When Ba₂BiNbO₆ (R-3, rhombohedral) (element: O, temperature: 1200, vacancies: 0) is calculated with PET-MAD corrected by r²SCAN, by classical dynamics (remark: an upper limit), the log₁₀ O tracer diffusivity (or upper bound) in the defect-free crystal at 1200 K from MD with a DFT-corrected potential is -7.84 cm²/s and the log₁₀ σ_O (ionic, 1200 K, perfect crystal, MD with DFT-corrected potential, value or upper limit) is -2.49 S/cm.